the reaction Pt(CH3)2(cod)(g) + 10 (CH3)2NNH2(g) → Pt(s) + 10 CH3NCH2(g) + 10 HCN(g) + 19 H2(g) (cod: 1,5-cyclooctadiene) was studied in CCSD(T) with measured sublimation enthalpies, where its ΔH$_{rxn}$(298 K) equals 12.01 eV.
the reaction Co(iPr-amd)2(g) + 2 Al(CH3)3(g) → Co(s) + 2 Al(iPr-amd)(CH3)2(g) + 1/2 CH3CH2CH3(g) + 1/2 CH4(g) (iPr-amd: N,N'-diisopropylacetamidinate) was studied in ωB97M(2) with measured sublimation enthalpies (remark: the same calculation in ωB97M-V missed its lab check), where its ΔH$_{rxn}$(298 K) equals -4.45 eV.
Within ωB97M(2) with measured sublimation enthalpies and rev-vdW-DF2's formation energy of the solid, the reaction ScBr3(g) + 5/2 SiH2Cl2(g) → ScSi(s) + 3/2 SiBr2(g) + 5 HCl(g) (remark: the same calculation in ωB97M-V missed its lab check) is found to have a ΔH$_{rxn}$(298 K) of 6.17 eV.
Within ωB97M(2) with measured sublimation enthalpies and rev-vdW-DF2's formation energy of the solid, the reaction Ni(iPr-amd)2(g) + SiH2Cl2(g) → NiSi(s) + 2 CH3CH(CH3)NCHCH3(g) + 2 CH3CN(g) + C2H2(g) + 2 H2(g) + 2 HCl(g) (iPr-amd: N,N'-diisopropylacetamidinate) (remark: the same calculation in ωB97M-V missed its lab check) is found to have a ΔH$_{rxn}$(298 K) of 4.91 eV.
Ir(CH$_2$CHCH$_2$)$_3$(g) + 3/2 CH$_3$OH(g) → Ir(s) + 3 CH$_3$CHCH$_2$(g) + 3/2 HCHO(g) was studied in CCSD(T) with measured sublimation enthalpies, where its ΔH$_{rxn}$(298 K) equals -0.34 eV.
the formation of solid molybdenum from MoCl$_5$(g) and 5/8 Si$_2$H$_6$(g) with release of 5/4 SiCl$_4$(g) and 15/8 H$_2$(g) was studied in CCSD(T) with measured sublimation enthalpies, where its ΔH$_{rxn}$(298 K) equals -5.03 eV.
the growth of solid Ti$_5$Si$_3$ from vapor-phase reactants (5 Ti(CH$_3$)Cl$_3$ + 27 SiHCl$_3$ → Ti$_5$Si$_3$ + 24 SiCl$_4$↑ + 11 H$_2$↑ + 5 CH$_4$↑) was studied in ωB97M(2) with measured sublimation enthalpies and rev-vdW-DF2's formation energy of the solid (remark: the same calculation in ωB97M-V missed its lab check), where its ΔH$_{rxn}$(298 K) equals -5.59 eV.
the reaction 1/2 [Cu(iPr-amd)]2(g) + 1/2 AlCl3(g) → Cu(s) + 1/2 AlCl(g) + CH3CH(CH3)NC(CH3)NC(CH3)CH3(g) + HCl(g) (iPr-amd: N,N'-diisopropylacetamidinate) was studied in ωB97M-V with measured sublimation enthalpies (remark: this method missed its lab check), where its ΔH$_{rxn}$(298 K) equals 2.22 eV.
Within ωB97M(2) with measured sublimation enthalpies, the reaction W((CH3)3CN)2(N(CH3)2)2(g) → W(s) + 2 CH3C(CH2)CH3(g) + 4 HCN(g) + 5 H2(g) (remark: the same calculation in ωB97M-V missed its lab check) is found to have a ΔH$_{rxn}$(298 K) of 7.71 eV.
Within CCSD(T) with measured sublimation enthalpies, the reaction Ru(cymene)(chd)(g) + 43/3 O3(g) → Ru(s) + 16 CO2(g) + 11 H2O(g) (chd: 1,3-cyclohexadiene, cymene: p-cymene) is found to have a ΔH$_{rxn}$(298 K) of -116.03 eV.
the reaction Ti(N(CH3)2)4(g) + 2 SiH4(g) → TiSi2(s) + 4 HCN(g) + 6 H2(g) + 4 CH4(g) was studied in ωB97M(2) with measured sublimation enthalpies and rev-vdW-DF2's formation energy of the solid (remark: the same calculation in ωB97M-V missed its lab check), where its ΔH$_{rxn}$(298 K) equals 2.73 eV.